{"compound": "orthorhombic TiGa2ZnO6", "space_group": "Imm2", "method": "r²SCAN", "magnetic moment per atom [Bohr magnetons per atom]": 0.0}
{"compound": "orthorhombic CrBiGeO5", "space_group": "Pbam", "method": "r²SCAN", "magnetic moment per atom [Bohr magnetons per atom]": 0.0}
{"compound": "trigonal AlZnAgO3", "space_group": "P3", "method": "r²SCAN", "magnetic moment per atom [Bohr magnetons per atom]": 0.0}
{"compound": "tetragonal ZrIn2SrN4", "space_group": "I-42m", "method": "r²SCAN", "magnetic moment per atom [Bohr magnetons per atom]": 0.0}